hybrid DFT (HSE06) run on 2H-aluminum nitride, pair made of Sc at the Al position and Zr at the Al position, ground-state structure at each charge state q (remark: not checked against measurements) finished: change in formation energy at a hydrostatic volume change of -1.5% (charge +1, Fermi level at the valence band top) = 305 meV, change in formation energy at a hydrostatic volume change of +1.5% (charge +1, Fermi level at the valence band top) = -295 meV, change in formation energy at -2% biaxial strain in the (001) plane (charge +1, Fermi level at the valence band top) = 633 meV, change in formation energy at +2% biaxial strain in the (001) plane (charge +1, Fermi level at the valence band top) = -656 meV, change in formation energy at -1% strain under uniaxial stress along [100] in the most favourable orientation (charge +1, Fermi level at the valence band top) = 105 meV, change in formation energy at +1% strain under uniaxial stress along [100] in the most favourable orientation (charge +1, Fermi level at the valence band top) = -122 meV
hybrid DFT (HSE06) run on diamond cubic silicon (#227), pair made of substitutional Te and interstitial C, ground-state structure at each charge state q finished: change in formation energy at a hydrostatic volume change of -1.5% (charge +2, Fermi level at the valence band top) = 175 meV, change in formation energy at a hydrostatic volume change of +1.5% (charge +2, Fermi level at the valence band top) = -173 meV, change in formation energy at -2% biaxial strain in the (001) plane in the most favourable orientation (charge +2, Fermi level at the valence band top) = 210 meV, change in formation energy at +2% biaxial strain in the (001) plane in the most favourable orientation (charge +2, Fermi level at the valence band top) = -209 meV, change in formation energy at -1% strain under uniaxial stress along [110] in the most favourable orientation (charge +2, Fermi level at the valence band top) = 116 meV, change in formation energy at +1% strain under uniaxial stress along [110] in the most favourable orientation (charge +2, Fermi level at the valence band top) = -86 meV
hybrid DFT (HSE06) run on 3C-silicon carbide, pair made of N at the C position and a Si vacancy, ground-state structure at each charge state q (remark: the spin is unsure; not checked against measurements) finished: change in formation energy at a hydrostatic volume change of -1.5% (charge -1, Fermi level at the valence band top) = -12 meV, change in formation energy at a hydrostatic volume change of +1.5% (charge -1, Fermi level at the valence band top) = -2 meV, change in formation energy at -2% biaxial strain in the (001) plane in the most favourable orientation (charge -1, Fermi level at the valence band top) = -168 meV, change in formation energy at +2% biaxial strain in the (001) plane in the most favourable orientation (charge -1, Fermi level at the valence band top) = -205 meV, change in formation energy at -1% strain under uniaxial stress along [110] in the most favourable orientation (charge -1, Fermi level at the valence band top) = -116 meV, change in formation energy at +1% strain under uniaxial stress along [110] in the most favourable orientation (charge -1, Fermi level at the valence band top) = -79 meV
hybrid DFT (HSE06) run on alpha-alumina, pair made of C at the O position and Si at the Al position, ground-state structure at each charge state q (remark: the supercell may bias an open shell's anisotropy; not checked against measurements) finished: change in formation energy at a hydrostatic volume change of -1.5% (charge 0) = 66 meV, change in formation energy at a hydrostatic volume change of +1.5% (charge 0) = -66 meV, change in formation energy at -2% biaxial strain in the (001) plane (charge 0) = 153 meV, change in formation energy at +2% biaxial strain in the (001) plane (charge 0) = -159 meV, change in formation energy at -1% strain under uniaxial stress along [100] in the most favourable orientation (charge 0) = 20 meV, change in formation energy at +1% strain under uniaxial stress along [100] in the most favourable orientation (charge 0) = -40 meV
hybrid DFT (HSE06) run on monoclinic ZrO2 (P21/c), N on O's site next to Ta on Zr's site, in its lowest form at each charge (remark: the pair may not be bound; the supercell may bias an open shell's anisotropy; not checked against measurements) finished: change in formation energy at a hydrostatic volume change of -1.5% (charge +3, Fermi level at the valence band top) = 0 meV, change in formation energy at a hydrostatic volume change of +1.5% (charge +3, Fermi level at the valence band top) = -26 meV, change in formation energy at -2% biaxial strain in the (001) plane (charge +3, Fermi level at the valence band top) = -327 meV, change in formation energy at +2% biaxial strain in the (001) plane (charge +3, Fermi level at the valence band top) = 59 meV, change in formation energy at -1% strain under uniaxial stress along [100] (charge +3, Fermi level at the valence band top) = -44 meV, change in formation energy at +1% strain under uniaxial stress along [100] (charge +3, Fermi level at the valence band top) = 43 meV
hybrid DFT (HSE06) run on ferroelectric orthorhombic hafnium oxide, pair made of Mg at the Hf position and Ta at the Hf position, ground-state structure at each charge state q (remark: the supercell may bias an open shell's anisotropy; not checked against measurements) finished: change in formation energy at a hydrostatic volume change of -1.5% (charge -2, Fermi level at the valence band top) = 26 meV, change in formation energy at a hydrostatic volume change of +1.5% (charge -2, Fermi level at the valence band top) = -33 meV, change in formation energy at -2% biaxial strain in the (001) plane (charge -2, Fermi level at the valence band top) = -103 meV, change in formation energy at +2% biaxial strain in the (001) plane (charge -2, Fermi level at the valence band top) = -44 meV, change in formation energy at -1% strain under uniaxial stress along [100] (charge -2, Fermi level at the valence band top) = -52 meV, change in formation energy at +1% strain under uniaxial stress along [100] (charge -2, Fermi level at the valence band top) = 39 meV